Formula; Space group; System; Functional; Calculated Eg [eV]
Sc3GaO6; #146; at 20 GPa; PBE0; 6.90